Calculated properties

PBE gives MnFeNi6 [P4/mmm] (+0.75% biaxial strain in the (001) plane) a unit-cell edge length a of 3.586 Å, a length of lattice vector c of 7.048 Å, a density of 8.482 g/cm³, a nearest-neighbor distance averaged over all atoms of 2.503 Å, a shortest Ni–neighbor distance in the first coordination shell of 2.492 Å and a longest Ni–X distance (X = first-shell neighbor) of 2.536 Å. SCAN predicts that Re3Ga [Cmcm] has a D(E) averaged from about 0.2 eV below to about 0.2 eV above E_F of 0.521 states/eV per atom.